Simulation summary

formula, system, method, remark, result
"one Hf atom on free-standing monolayer 1T-HfSe2 with two Se vacancies, one in each face and as close as they can be", where it lands, r2SCAN+rVV10, this method missed its lab check, perpendicular distance from the mid-plane of the sheet 1.94 angstrom
transition state of the gas-phase reaction MoO2(acac)2 + cyclo[NHSiH2NHSiH2] → MoO2(NHSiH2NHSiH2OC(CH3)(CHC(O)(CH3)))(acac), singlet path; second reactant: a molecular model of a silazane ring of two Si; surface modeled: silicon nitride; acac: acetylacetonate, ωB97X-V, "another of the model's groups binds in the highest saddle, which may lie too low", length of the developing silicon–oxygen bond 1.92 angstrom; Mayer bond order of the forming Si-O bond 0.50
"(Si, Ce)-codoped t-HfO2 (P42/nmc) with dopants on 3.12% and 3.12% of cation sites, respectively", "zero stress, one Hf30SiCeO64 special quasirandom structure (SQS)", r²SCAN, "the same calculation in r2SCAN+rVV10 missed its lab check; the tetragonal cell is distorted, and is tetragonal only on average", ΔE relative to the polar Pca2_1 phase 4.4 meV per formula unit
"*Co(CH3C(O)CC(CH3)O)(acac) → *Co(acac) + *CH3C(O)CC(CH3)O over CoSi2(110) (Co/Si termination, acac = acetylacetonate)", acac: acetylacetonate, harmonic transition-state theory on optB88-vdW//rev-vdW-DF2, "the same calculation in rev-vdW-DF2 missed its lab check on barriers; the surface itself rearranges; the barrier may be too low, as DFT didn't follow the whole path; the barrier may be far too high, as the path may not begin at the reactant's lowest pose", "log10 of the site-normalized backward rate constant in s⁻¹ at unit coverages, 300 °C -8.0"